First-principles data

Compound	System	Theory	Remark	Result
CrB-type scandium monosilicide	-	r²SCAN + spin-orbit coupling	not checked against measurements	SF, summed over both spins 20.5 Å⁻²; mean Fermi velocity vF 4.92 ×10⁵ m/s; density of states at the Fermi level 0.490 states/(eV atom)
adsorbed cyclo[CH2CH2CH2CH2CH2CH2] on the Si-terminated Mo3Si(110) surface	-	rev-vdW-DF2	-	ΔZPE of adsorption -0.01 eV; adsorbate net charge from Bader charge analysis -0.04 e; Δφ on adsorption at 1.35 nm² per adsorbate -0.26 eV; top harmonic vibrational frequency of the adsorbed species 2966 cm^-1
ZnO (wurtzite), Mg content 33.3% of cation sites	+1% biaxially strained (0001) film, disorder represented by a single Zn32Mg16O48 SQS, concerted polarization flip through the flat-layered hexagonal structure	r2SCAN	-	c-axis spontaneous polarization, half the polarization change on switching 77.7 μC cm⁻²
cubic diamond (carbon)	substitutional antimony (Sb_C), spin state with total moment 0 μB for defect charge +1 and 1 μB for defect charge 0	HSE06	from an extrapolated curve; such barriers missed their lab check, and real ones can be far lower	classical electron capture barrier at charge +1 from the configuration coordinate diagram 0.05 eV